{"formula": "Nb2RhTe4", "sg": "C2/m", "xc": "r2SCAN", "electrons per atom (filled shells, Rh 4d)": 8.4, "band centre from the Fermi level (filled shells, Rh 4d) [eV]": -2.64, "electrons per atom (filled shells, Nb 4d)": 4.4, "band centre from the Fermi level (filled shells, Nb 4d) [eV]": -2.35, "electrons per atom (filled shells, Te 5s)": 1.7, "band centre from the Fermi level (filled shells, Te 5s) [eV]": -11.99}
{"formula": "Li2PbTeO6", "sg": "Pnn2", "xc": "r2SCAN", "electrons per atom (filled shells, Pb 6s)": 0.9, "band centre from the valence band top (filled shells, Pb 6s) [eV]": -6.97, "electrons per atom (filled shells, Pb 6p)": 0.9, "band centre from the valence band top (filled shells, Pb 6p) [eV]": -3.52, "electrons per atom (filled shells, Te 5s)": 0.7, "band centre from the valence band top (filled shells, Te 5s) [eV]": -9.23}
{"formula": "Zr5Ge2As", "sg": "I4/mcm", "xc": "r2SCAN", "electrons per atom (filled shells, As 4s)": 1.5, "band centre from the Fermi level (filled shells, As 4s) [eV]": -11.53, "electrons per atom (filled shells, As 4p)": 3.7, "band centre from the Fermi level (filled shells, As 4p) [eV]": -3.68}
{"formula": "KTlTiF6", "sg": "P312", "xc": "r2SCAN", "electrons per atom (filled shells, Ti 3d)": 1.7, "band centre from the valence band top (filled shells, Ti 3d) [eV]": -3.58, "electrons per atom (filled shells, F 2p)": 5.6, "band centre from the valence band top (filled shells, F 2p) [eV]": -2.44}
{"formula": "La2AuGaTe5", "sg": "Cmc2_1", "xc": "r²SCAN+rVV10", "electrons per atom (filled shells, La 5d)": 1.9, "electrons per atom (filled shells, La 4f)": 0.2, "band centre from the valence band top (filled shells, La 4f) [eV]": -1.54, "electrons per atom (filled shells, Au 5d)": 9.7, "band centre from the valence band top (filled shells, Au 5d) [eV]": -4.45, "electrons per atom (filled shells, Ga 4s)": 1.2}
{"formula": "Ti3Fe4P4", "sg": "Immm", "xc": "r2SCAN", "electrons per atom (filled shells, Ti 3d)": 3.0, "band centre from the Fermi level (filled shells, Ti 3d) [eV]": -2.52, "electrons per atom (filled shells, Fe 3d)": 7.0, "band centre from the Fermi level (filled shells, Fe 3d) [eV]": -2.28, "electrons per atom (filled shells, P 3p)": 3.7, "band centre from the Fermi level (filled shells, P 3p) [eV]": -5.27}
{"formula": "Ti4NbFe5", "sg": "P4/mmm", "xc": "r2SCAN", "electrons per atom (filled shells, Ti 3d)": 2.9, "band centre from the Fermi level (filled shells, Ti 3d) [eV]": -2.28, "electrons per atom (filled shells, Nb 4d)": 4.4, "band centre from the Fermi level (filled shells, Nb 4d) [eV]": -2.74, "electrons per atom (filled shells, Fe 3d)": 6.9, "band centre from the Fermi level (filled shells, Fe 3d) [eV]": -1.97}
{"formula": "C18H18ClN3O4", "sg": "P1", "xc": "r²SCAN+rVV10", "electrons per atom (filled shells, C 2p)": 2.7, "band centre from the valence band top (filled shells, C 2p) [eV]": -4.82, "electrons per atom (filled shells, H 1s)": 0.7, "band centre from the valence band top (filled shells, H 1s) [eV]": -5.76, "electrons per atom (filled shells, O 2p)": 4.6, "band centre from the valence band top (filled shells, O 2p) [eV]": -3.51}
{"formula": "Ti8CrBi2", "sg": "Immm", "xc": "r2SCAN", "electrons per atom (filled shells, Ti 3d)": 3.0, "band centre from the Fermi level (filled shells, Ti 3d) [eV]": -1.46, "electrons per atom (filled shells, Cr 3d)": 5.3, "band centre from the Fermi level (filled shells, Cr 3d) [eV]": -1.75, "electrons per atom (filled shells, Bi 6s)": 1.6, "band centre from the Fermi level (filled shells, Bi 6s) [eV]": -12.22}
{"formula": "Ca2Cu15Al2", "sg": "R-3m", "xc": "r2SCAN", "electrons per atom (filled shells, Cu 3d)": 9.8, "band centre from the Fermi level (filled shells, Cu 3d) [eV]": -3.13, "electrons per atom (filled shells, Al 3p)": 2.7, "band centre from the Fermi level (filled shells, Al 3p) [eV]": -3.93}
{"formula": "Ta4GaC2P", "sg": "P-6m2", "xc": "r2SCAN", "electrons per atom (filled shells, C 2p)": 3.3, "band centre from the Fermi level (filled shells, C 2p) [eV]": -5.39, "electrons per atom (filled shells, P 3p)": 3.7, "band centre from the Fermi level (filled shells, P 3p) [eV]": -4.77}
{"formula": "Y6PtAs2S3", "sg": "C2/m", "xc": "r2SCAN", "electrons per atom (filled shells, Y 4d)": 2.0, "electrons per atom (filled shells, Pt 5d)": 9.0, "band centre from the Fermi level (filled shells, Pt 5d) [eV]": -3.65, "electrons per atom (filled shells, As 4s)": 1.5, "band centre from the Fermi level (filled shells, As 4s) [eV]": -11.24, "electrons per atom (filled shells, As 4p)": 3.9}
{"formula": "C8H8N2O4", "sg": "P-1", "xc": "r²SCAN+rVV10", "electrons per atom (filled shells, N 2p)": 2.8, "band centre from the valence band top (filled shells, N 2p) [eV]": -6.63}
{"formula": "RbTlZrTe3", "sg": "P2_1/m", "xc": "r²SCAN+rVV10", "electrons per atom (filled shells, Te 5s)": 1.8, "band centre from the valence band top (filled shells, Te 5s) [eV]": -10.82, "electrons per atom (filled shells, Te 5p)": 4.6, "band centre from the valence band top (filled shells, Te 5p) [eV]": -2.30}
{"formula": "Ba4TeAt4", "sg": "C2/m", "xc": "r²SCAN+rVV10", "electrons per atom (filled shells, At 6p)": 5.7, "band centre from the Fermi level (filled shells, At 6p) [eV]": -4.73}
{"formula": "L12 NbRu3", "sg": "Pm-3m", "xc": "r2SCAN", "electrons per atom (filled shells, Nb 4d)": 4.1, "band centre from the Fermi level (filled shells, Nb 4d) [eV]": -2.84, "electrons per atom (filled shells, Ru 4d)": 7.2, "band centre from the Fermi level (filled shells, Ru 4d) [eV]": -2.64}